{"compound": "NbSe2I2", "space_group": "C2/m", "method": "HSE06", "calculated direct band gap [eV]": 1.89}